Compound & Symmetry & Method & Unit cell dimension a [Å] & Length of lattice vector b [Å] & Lattice parameter c [Å] \\
\hline
Cs$_4$HCl$_2$Br & P2/m & r2SCAN meta-GGA & 8.564 & 4.948 & 8.582 \\